Simulation summary

According to r2SCAN with spin–orbit coupling, Na3Y3HfSe8 in R-3m has a spin-splitting coefficient αCB of 0.00 eV Å.
According to r²SCAN, Al3ZnBa4 in Pmm2 has an average net Bader charge per Ba atom of 1.03 e, an average net Bader charge per Zn atom of -1.49 e and an average net Bader charge per Al atom of -0.88 e.
Experiment gives SnSr2S4 (orthorhombic) a density of 3.76 g/cm³ (calculated from X-ray cell). At the r2SCAN+rVV10 level, SnSr2S4 in P21/m shows a formation energy relative to the convex hull of 54 meV per atom, an E_coh per atom of 4.42 eV atom⁻¹, a mass density of 3.76 g/cm3 and a heat of formation with spin-orbit effects included of -1.612 eV atom⁻¹.
According to r²SCAN, A15 PtV3 in Pm-3n has a bulk modulus of 212 GPa.